We ran PET-MAD-S 1.6 (machine-learned potential) on Vac_Pt⁰ (4-fold site) in Ca2Pt3CuAl4 [P-4m2, #115] (30-atom cell, chemical potentials of the pure elements) and found that its E_form is 2.4 eV.

We ran PET-OMat-S (machine-learned potential) on Vac_S⁰ (site 1 of 3) in a sheet of Hf2S3Te (36-atom cell, chemical potentials of the pure elements) and found that its E_form is 3.1 eV.

When Vac_Bi⁰ in TiBiSe2 [P-6m2, #187] (36-atom cell, chemical potentials of the pure elements) is calculated with r2SCAN meta-GGA (remark: doubtful), the E_form is 0.3 eV.

We ran DFT (PBEsol) on CaCo2As2 [I4/mmm, #139] and found that its atomic volume is 16 A^3/atom.

We ran HSE06 hybrid DFT on Ag_Cu in CuInSi2O6 [R3, #146] (1/4 substitution) and found that its calculated energy gap between occupied and unoccupied states is 1.939 eV.

When AuCu2Zn [Pmmm, #47] is calculated with DFT (PBEsol), the heat of formation is -0.1 eV per atom.

We ran r2SCAN meta-GGA on Ge7Si9 [Cm, #8] and found that its length of lattice vector a is 12.98 Å, its b-axis lattice constant is 3.918 Å and its unit-cell edge length c is 13.55 Å.

We ran rVV10 on GaAlS3 [Cmc21, #36] (remark: without LO-TO splitting) and found that its highest phonon wavenumber at q = 0 (without LO–TO splitting) is 398 1/cm.

We ran HSE06 hybrid DFT on GeAs2Te4 [R-3m, #166] and found that its calculated Eg is 0.5 eV.

We ran DFT (PBEsol) on Mo_V in ZrV2B2 [I4/mmm, #139] (1/10 substitution) and found that its electronic DOS in a window of about ±0.4 eV centered on the Fermi energy is 0.472 states/eV per atom.

When Te substituting for S in In2S3 [R-3c] (1 in 24) is calculated with PET-OMat-S (machine-learned potential), the substitution energy E_sub is 1.0 eV.

When Ta3Nb3Pt2 [R32, #155] is calculated with DFT (PBEsol), the heat of formation is -0.4 eV per atom.

We ran r2SCAN+rVV10 on Pb substituting for Bi (site 2 of 2) in Ag2Bi2O2SSe [P4mm] (1 in 8) (remark: doubtful: it includes the strain energy of another functional's geometry) and found that its substitution energy E_sub is 0.3 eV.

When La3Ga3Al [P-1, #2] is calculated with r2SCAN meta-GGA, the electronic DOS in a window of about ±0.4 eV centered on the Fermi energy is 0.652 states/eV per atom.

We ran r2SCAN meta-GGA on Mo substituting for Cu in delafossite CuGaO2 [R-3m] (14.3% Mo) and found that its net spin magnetic moment per cell is 5 Bohr magnetons.

We ran r2SCAN meta-GGA on a neutral vanadium-on-Mo antisite defect (site 1 of 2) in VMo2CrN4 [P3m1, #156] (32-atom cell, chemical potentials of the pure elements) (remark: doubtful) and found that its E_form is -2.6 eV.